Calculated properties

crystal  space group  functional  remark  energy of mixing from BaAgCuAs2 and BaLiCuAs2 in the P4/nmm structure [meV/atom]
tetragonal Ba4Li3AgCu4As8  No. 121  r2SCAN+SOC  doubtful: it includes the strain energy of another functional's geometry  -6.337